[r²SCAN] monoclinic LiSc2O3 in C2/m, (131) face: r²SCAN adsorption energy E_ads of molecularly adsorbed H2 = -0.09 eV
[r²SCAN] tetragonal La5Si4 in P41212: formation enthalpy = -0.77 eV/atom
[r²SCAN] Hf6Rh7Al16 in Fm-3m: volume = 15.7 A^3/atom
[r²SCAN] monoclinic Ba2YAg5S6 in C2/m: net magnetic moment μ = 0.00 μ_B/atom
[HSE] orthorhombic rubidium metaphosphate (RbPO3) in Pnma: calculated bandgap = 6.58 eV
[HSE] cubic Pr7HfNi8Bi8 in F-43m: crystal density = 9.66 g cm⁻³, formation energy with respect to competing phases = 33 meV per atom
[r²SCAN] orthorhombic Rb2Cd5As4 in Cmcm: shear modulus = 17 GPa, Young's modulus = 46 GPa
[r²SCAN] MoBe16Sn7Ge8As32 in P-4: B0 = 73 GPa
[DD-r²SCANH with spin-orbit coupling] tetragonal LiBiO2 in P4/nmm: offset of the lowest direct gap above the band gap computed with DD-r²SCANH = 0.00 eV
[RPBE] monoclinic copper zinc silicon sulfide (Cu2ZnSiS4) in Pc, (010) face: Ead of H using RPBE = 1.10 eV
[r²SCAN] hexagonal Sc2CdN in P63/mmc: crystal density = 5.28 g cm⁻³, formation energy with respect to competing phases = 95 meV per atom, atomisation energy per atom = 4.64 eV/atom, density of states at the Fermi level = 0.86 per eV per atom
[r²SCAN+rVV10] spinel magnesium scandium sulfide: formation enthalpy = -2.08 eV/atom
[r²SCAN] orthorhombic YNiPb in Pnma: volume = 21.1 A^3/atom
[HSE] orthorhombic AgMgInSe3 in C2221: formation enthalpy = -0.84 eV/atom
[r²SCAN] ScTcGe2 in Immm: elongation of the equilibrium morphology = 1.1, particle flatness (Wulff model) = 1.101, area fraction of the dominant facet family in the Wulff shape = 16 %, mean specific surface energy of the Wulff polyhedron = 1.66 J/m2, formation energy of a 5-nanometer particle = -0.393 eV/atom, Wulff crystal sphericity = 0.96
[r²SCAN+rVV10] orthorhombic YMoB4 in Pbam, (211) face: electron affinity (semilocal DFT) = 3.94 eV, VBM depth below vacuum (semi-local functional) = 4.25 eV
[r²SCAN] tetragonal Ti4TaIr in P4/mmm, (111) face: E_vac − EF = 4.20 eV
[r²SCAN] tetragonal LuZr5Ge4 in P4/m: B0 = 120 GPa
[r²SCAN] tetragonal Ag4AuZn4 in I4/mmm: net magnetic moment μ = 0.00 μ_B/atom
[an optimally tuned hybrid with spin-orbit coupling] monoclinic HgZn2Te3 in Cc: calculated bandgap = 1.35 eV
[r²SCAN] trigonal ditantalum nitride (Ta2N) in P-31m, dilute Al solute: Al solution enthalpy = 1.01 eV, solution enthalpy ΔH_sol of Al at the solid solubility limit = 1.74 eV, ΔV per Al atom = -2.0 Å³
[r²SCAN] Cu2ZnGeTe2S2 in P1, (010) surface: surface energy γ = 0.43 J/m2
[r²SCAN+rVV10] Zn5SeS4 in I-4: crystal density = 4.45 g cm⁻³, formation energy with respect to competing phases = 4 meV per atom, atomisation energy per atom = 3.28 eV/atom
[r²SCAN] orthorhombic Ti2Ge3 in Cmce, (111) face: E_vac − EF = 4.49 eV